{"formula": "InAs", "sg": "F-43m", "case": "in shear on (110) along [001], other stresses relaxed", "xc": "DFT (r2SCAN)", "smallest indium–arsenic separation at maximum stress between atoms that were neighbours at zero strain [Å]": 2.61, "maximum In–As bond length at peak stress (bonds as defined in the unstrained crystal) [Å]": 2.81}